Simulation summary

With HSE06 on r²SCAN geometries, we obtain for an extra Ag atom in amorphous Al3O3N (charge -1, Fermi level at mid-gap, mean over cells' lowest sites) (remark: not checked against measurements; a learned potential made the glass) an E_sol vs. isolated Ag atom of 1.61 eV.
With r²SCAN, we obtain for C at a vacancy trap on the B sublattice of TiB2 (titanium diboride) (P6/mmm) (C adjacent to 3 B, counting the cost of creating the vacancy, diamond as C source, pure B as sink for the removed atom) (remark: not checked against measurements) a heat of solution without zero-point correction of 1.50 eV.
Calculations on the point defect Ag_Ni in Ni2Al3 (P-3m1) (rich limits from the elemental reference phases or the onset of spontaneous vacancy formation, neglecting secondary compound phases) with RPBE on r²SCAN geometries (remark: not checked against measurements) yield a heat of solution of bulk silver at the Ni-rich limit of 1.68 eV and a heat of solution of bulk silver at the Al-rich limit of 0.19 eV.
With optB86b-vdW on r²SCAN geometries, we obtain for the point defect Sc_Al in NbAl3 (niobium trialuminide) (I4/mmm) (most stable of the symmetry-inequivalent sites) (remark: not checked against measurements) a dissolution energy of Sc with elemental bulk Sc and Al as reference states of 0.50 eV.
With r²SCAN, we obtain for an Ir atom dissolved interstitially in amorphous Ta2O5 (total charge +1, E_F halfway between the band edges, sample mean over cells with the metal at each cell's lowest-energy site) (remark: not checked against measurements; a learned potential made the glass) an insertion energy relative to bulk Ir of 2.32 eV and an E_sol vs. isolated Ir atom of -4.78 eV.
With optB86b-vdW on r²SCAN geometries, we obtain for the point defect Ga_Al in Ti2AlC (P63/mmc) (remark: not checked against measurements) a dissolution energy of Ga with elemental bulk Ga and Al as reference states of -0.21 eV.
Calculations on the point defect Re_i in Nb4N3 (I4/mmm) with RPBE on r²SCAN geometries (remark: not checked against measurements) yield a heat of solution of Re from bulk rhenium of 6.99 eV.
Calculations on He trapped at a vacancy of Si in CoSi2 (Fm-3m) (He next to 7 Si and 6 Co, including the vacancy's formation, He taken from He gas, removed Si referred to the pure element) with RPBE on rescaled r²SCAN geometries (remark: not checked against measurements; a site further from the vacancy may bind it more) yield a heat of solution without zero-point correction of 4.05 eV and a heat of solution with the ZPE correction calculated in r2SCAN of 4.18 eV.
Calculations on the point defect Sn_V in V2AlC (vanadium aluminium carbide) (P63/mmc) with PBEsol on r²SCAN geometries (remark: not checked against measurements) yield a dissolution energy of Sn with elemental bulk Sn and V as reference states of 4.32 eV.
Calculations on the point defect Sb_i in MoSi2 (moly disilicide) (I4/mmm) with RPBE on r²SCAN geometries (remark: not checked against measurements; may not be converged with the cell's size; it pushes an atom of Si off its site) yield a heat of solution of Sb from bulk antimony of 7.23 eV.
Calculations on the point defect Rh_N in TaN (tantalum(III) nitride) (P-6m2) with r²SCAN (remark: not checked against measurements) yield a solution energy of Rh relative to bulk Rh and N2 of 9.66 eV.
Calculations on the point defect Fe_N in ZrN (zirconium(III) nitride) (Fm-3m) with r²SCAN (remark: not checked against measurements) yield a solution energy of Fe relative to bulk Fe and N2 of 6.50 eV.
With r²SCAN+rVV10 on rescaled r²SCAN geometries, we obtain for B trapped at a vacancy of Pd in Pd2Si (P-62m) (the lowest of the inequivalent Pd sites, B next to 2 Si and 4 Pd, including the vacancy's formation, B taken from α-rhombohedral B, removed Pd referred to the pure element) (remark: not checked against measurements; a site further from the vacancy may bind it more) a heat of solution without zero-point correction of 2.74 eV.
Calculations on interstitial He in Ta (P42/mnm) (most stable site, He taken from He gas) with r²SCAN+rVV10 on rescaled r²SCAN geometries (remark: not checked against measurements) yield a heat of solution without zero-point correction of 3.14 eV and a heat of solution with the ZPE correction calculated in r2SCAN of 3.22 eV.
With r²SCAN, we obtain for the point defect W_Si in NbSi2 (niobium disilicide) (P6222) (rich limits from the elemental reference phases or the onset of spontaneous vacancy formation, neglecting secondary compound phases) (remark: not checked against measurements) a heat of solution of bulk tungsten at the Nb-rich limit of 1.94 eV and a heat of solution of bulk tungsten at the Si-rich limit of 2.74 eV.
Calculations on the point defect W_Si in Mo3Si (trimolybdenum silicide) (Pm-3n) with RPBE on r²SCAN geometries (remark: not checked against measurements) yield a dissolution energy of W with elemental bulk W and Si as reference states of 2.14 eV.